Calculated properties

DD-PBE0 on HSE06 geometries gives an Os<sub>Zr</sub> center in monoclinic ZrO<sub>2</sub> (charge +3, spin 1/2, about C1 symmetry, nucleus: Zr with 7 O at 2.04 to 2.30 Å, 3.48 Å from the atom with the most spin) (remark: hardly checked against measurements for such a metal; the isotropic part is numerically unsure by about 3 MHz; the isotropic part lacks core polarization) an isotropic component of the ⁹¹Zr hyperfine tensor of -12.0 MHz.
r2SCAN on HSE06 geometries gives the W<sub>Hf</sub>-O<sub>i</sub> complex in ZrHfO<sub>4</sub> (Pc) (polar orthorhombic phase, Hf and Zr in alternate (001) planes, charge -1, spin 1/2, about C1 symmetry, nucleus: Zr with 7 O at 2.05 to 2.28 Å, 3.48 Å from the atom with the most spin) (remark: hardly checked against measurements for such a metal; the isotropic part is numerically unsure by about 3 MHz; the isotropic part lacks core polarization; in a test radical the isotropic part was over 25% off the all-electron value) an isotropic component of the ⁹¹Zr hyperfine tensor of -11.9 MHz.